vdW-DF-cx gives Au substituting for Pt (site 2 of 5) in V3FePt12 [P4/mmm] (8.33% Au) an average DOS within approximately ±0.4 eV of the Fermi level of 1.117 states/eV per atom, an electron spin polarization in an energy window around EF of 22.03 %, a total spin moment ms of the cell of 7.678 Bohr magnetons and a highest spin magnetic moment among all atomic sites of 3.187 Bohr magnetons.
PBEsol+SOC predicts that Zn incorporated on the Ga sublattice (ZnGa) in trigonal InGeGaTe₃ [No. 156] (1 in every 4 substituted) has an average DOS within approximately ±0.4 eV of the Fermi level of 0.374 states/eV per atom.
PBEsol predicts that Ti incorporated on the vanadium sublattice (Ti_V) in rhombohedral Hf₂Nb₂VC₅ [No. 160] (1 in every 4 substituted) has an average DOS within approximately ±0.4 eV of the Fermi level of 0.332 states/eV per atom.
r2SCAN predicts that a neutral F interstitial (Fᵢ) in trigonal RbNaHgF₆ [No. 149] (supercell of 27 atoms) (remark: doubtful: the average over energy may be far from the value at the Fermi level itself, and can even change the other way) has an average DOS within approximately ±0.4 eV of the Fermi level of 0.468 states/eV per atom.
SOGGA predicts that monoclinic Au₂Ag₈In [No. 12] has an average DOS within approximately ±0.4 eV of the Fermi level of 0.276 states/eV per atom.
LDA predicts that a neutral Y interstitial in Y2IrNiB2N2 [P-4m2] (32-atom cell) has an average DOS within approximately ±0.4 eV of the Fermi level of 0.300 states/eV per atom.
HISS gives tetragonal Zr₂Ir₃PtSi₄ [No. 115] an average DOS within approximately ±0.4 eV of the Fermi level of 0.261 states/eV per atom.
AM05 gives a neutral Ni vacancy (site 4 of 4) in Hf2Ni9Al [P4/mmm] (48-atom cell) an average DOS within approximately ±0.4 eV of the Fermi level of 0.742 states/eV per atom.
PBEsol predicts that a neutral Mg antisite on the La site (MgLa) in cubic ordered Mg₀.₅Zn₀.₅La [No. 225] (supercell of 32 atoms) has an average DOS within approximately ±0.4 eV of the Fermi level of 0.939 states/eV per atom.
PBEsol predicts that TiSb [P213] has an average DOS within approximately ±0.4 eV of the Fermi level of 0.598 states/eV per atom.
PBEsol gives tetragonal TiCo₇Al₈ [No. 139] (pair in the close arrangement) an average DOS within approximately ±0.4 eV of the Fermi level of 0.628 states/eV per atom and a pair interaction energy (negative = attractive) of -0.532 eV.
LDA predicts that a neutral In antisite on the Sc site (InSc) in tetragonal MgSc₂InN [No. 123] (supercell of 30 atoms) has an average DOS within approximately ±0.4 eV of the Fermi level of 0.292 states/eV per atom.
WC gives tetragonal Ba₂ZrCrO₆ [No. 139] an average DOS within approximately ±0.4 eV of the Fermi level of 0.313 states/eV per atom, an electron spin polarization in an energy window around EF of 99.98 % and a highest spin magnetic moment among all atomic sites of 1.906 Bohr magnetons.
TPSS gives rhombohedral ordered PdSe₀.₂₅S₁.₇₅ [No. 146] an average DOS within approximately ±0.4 eV of the Fermi level of 0.589 states/eV per atom.
SCAN+rVV10 gives orthorhombic TiTaNi₂Si₄ [No. 25] an average DOS within approximately ±0.4 eV of the Fermi level of 0.559 states/eV per atom.
LAK predicts that In incorporated on the Ti sublattice (InTi) in cubic Laves phase TiCo₂ (1 in every 8 substituted) has an average DOS within approximately ±0.4 eV of the Fermi level of 1.322 states/eV per atom.
TM predicts that Ge incorporated on the In sublattice (GeIn) in Cu3Au-type Pt₃In (1 in every 8 substituted) has an average DOS within approximately ±0.4 eV of the Fermi level of 0.661 states/eV per atom.
HSEsol predicts that Pt substituting for Ti in AlB2-type TiB2 [P6/mmm] (1 in 8) has an average DOS within approximately ±0.4 eV of the Fermi level of 0.126 states/eV per atom.
r2SCAN+SOC predicts that Ga incorporated on the Sb sublattice (GaSb) in tetragonal ordered LaNi₂Sb₀.₅As₁.₅ [No. 115] (1 in every 4 substituted) has an average DOS within approximately ±0.4 eV of the Fermi level of 0.542 states/eV per atom.
OFR2 predicts that a neutral Hf vacancy (VHf) (site 3 of 3) in monoclinic Hf₃TaNb₃C₇ [No. 8] (supercell of 42 atoms) has an average DOS within approximately ±0.4 eV of the Fermi level of 0.262 states/eV per atom.
SG4 predicts that C incorporated on the O sublattice (CO) (5-fold site) in tetragonal Ti₄O₅ [No. 87] (20% C-doped) has an average DOS within approximately ±0.4 eV of the Fermi level of 0.348 states/eV per atom.
vdW-DF2 predicts that Sr5Ge2Sb [Fmmm] has an average DOS within approximately ±0.4 eV of the Fermi level of 0.336 states/eV per atom.
PBEsol predicts that a neutral Sr-on-Li antisite in Li3SrNb4O12 [Im-3] (40-atom cell) has an average DOS within approximately ±0.4 eV of the Fermi level of 0.175 states/eV per atom.
PBEsol predicts that trigonal ordered Hf₀.₂₅Ti₀.₇₅Zn₂ [No. 156] has an average DOS within approximately ±0.4 eV of the Fermi level of 0.707 states/eV per atom, an electron spin polarization in an energy window around EF of -10.85 % and a highest spin magnetic moment among all atomic sites of 1.065 Bohr magnetons.